PdIn (Pm-3m, No. 221), Pd-site Au, site fraction 1/16 / r2SCAN-L / density of states within about 0.4 eV of the Fermi level: 0.335 states/eV per atom
NbIr<sub>3</sub>(0001) slab (P6<sub>3</sub>/mmc, No. 194), 8.9 Å slab / r2SCAN+SOC / work function: 5.36 eV
Lu3Pd4 (R-3), neutral Pd vacancy (site 2 of 3), 28-atom cell / DFT-PBEsol / density of states within about 0.4 eV of the Fermi level: 0.497 states/eV per atom
Mg2Al2Se3Te2 (P-3m1), sheet, 1 layer / HISS / electron effective mass: 0.25 electron masses
Sb2SeTe2 (P-1), neutral Sb interstitial, 30-atom cell, from the pure elements / rev-vdW-DF2 / formation energy: 1.69 eV
Ga<sub>5</sub>Al<sub>2</sub>N<sub>5</sub>P<sub>2</sub> (P1, No. 1), neutral Al vacancy (4-fold site), vs. pure elements, 28 atoms/cell / PET-OMat-S (machine-learned potential) / formation energy: 4.31 eV
Hf11WO3 (P-1), middle pair / DFT-HSE06 / density of states within about 0.4 eV of the Fermi level: 0.420 states/eV per atom
HfNbPtS<sub>6</sub> (P3m1, No. 156), neutral Pt antisite on the S site (site 6 of 6), supercell of 36 atoms / rMS-RPBEl / density of states within about 0.4 eV of the Fermi level: 0.284 states/eV per atom
ordered Ge<sub>0.5</sub>Si<sub>0.5</sub>O<sub>2</sub> (Cmmm, No. 65) / GW (G0W0 from r2SCAN) / theoretical band gap: 6.13 eV
MgGaAlSeS2Te (P1) / PBEsol+D3(BJ) / theoretical band gap: 2.15 eV
Pb<sub>4</sub>SnSe<sub>5</sub>(100) slab (Immm, No. 71), 6.4 Å slab / DFT-r2SCAN / mean distance to the nearest neighbour: 2.889 Å / distance between the film's outermost nuclei: 4.306 Å / shortest distance between two atoms: 2.718 Å
Pt<sub>3</sub>Pd<sub>2</sub>Ga (C2/m, No. 12) / DFT-HSE06 / theoretical band gap: 0.00 eV
Rb<sub>2</sub>KNb<sub>3</sub>O<sub>9</sub> (P3m1, No. 156) / DFT-PBEsol / lattice constant a: 5.712 Å / lattice constant c: 7.018 Å / density: 5.298 g/cm³ / mean distance to the nearest neighbour: 2.071 Å / mean distance from Nb to its 3 nearest neighbours: 1.893 Å
ordered LaP<sub>0.8</sub>As<sub>0.2</sub>, film with its surfaces parallel to the (001) planes, slab thickness ca. 11 Å, Miller indices {110} in the underlying cubic lattice, Nd substitution at the outermost La positions / DFT-PBEsol / mean distance to the nearest neighbour: 2.880 Å / height between the outermost atoms: 8.301 Å / distance from a replaced site to the nearest atom of the rest of the film: 2.824 Å
La<sub>3</sub>RhAl<sub>3</sub>Sn<sub>2</sub>(10-10) slab (P-62m, No. 189), 6.4 Å slab / PBEsol+DMFT / largest lasting moment of a d shell in the paramagnet: 0.038 μB / largest instantaneous moment of a d shell: 1.198 μB / mass enhancement of the quasiparticles: 1.007
RhCu2Al3 (P-3m1), (11-20) surface, 4.2 Å film / HISS / work function: 4.83 eV
VMo(110) slab (Pm-3m, No. 221), 10.7 Å slab / DFT-r2SCAN / density of states within about 0.2 eV of the Fermi level: 0.863 states/eV per atom
NiAs-type PtSn, Pt-site W, site fraction 1/16 / vdW-DF2 / density of states within about 0.4 eV of the Fermi level: 0.426 states/eV per atom
CaCdV<sub>2</sub>O<sub>7</sub> (C2, No. 5) / DFT-HSE06 / shear modulus (Hill average): 31.37 GPa / Young's modulus (Hill average): 83.85 GPa / energy of mixing from Ca2V2O7 and Cd2V2O7 in the C2/m structure: 1.806 meV/atom / Poisson's ratio (Hill average): 0.336 / longitudinal speed of sound in a polycrystal: 5.769 km/s / transverse speed of sound in a polycrystal: 2.865 km/s
AuInSn (Cm, No. 8), In-site Cd (site 2 of 4), site fraction 1/12 / HISS / density of states within about 0.4 eV of the Fermi level: 0.303 states/eV per atom
FePt3Cu2 (Cmmm) / WC / density of states within about 0.4 eV of the Fermi level: 0.710 states/eV per atom / spin polarisation near the Fermi level: -26.39 % / largest spin moment on one atom: 2.997 μB
WAl<sub>3</sub> (Pmm2, No. 25), neutral W vacancy, 32-site supercell, μ_W at the W-rich limit / DFT-HSE06 (remark: doubtful: it includes the strain energy of another functional's geometry) / formation energy: 1.31 eV
Sc<sub>4</sub>Rh<sub>2</sub>Ga (R-3m, No. 166), Ga-site Al, site fraction 1/4 / r2SCAN+SOC / density of states within about 0.4 eV of the Fermi level: 0.562 states/eV per atom
TiWPt<sub>2</sub>Al<sub>4</sub> (Pmm2, No. 25), neutral Al vacancy (site 2 of 4), supercell of 32 atoms / DFT (LDA) / density of states within about 0.4 eV of the Fermi level: 0.629 states/eV per atom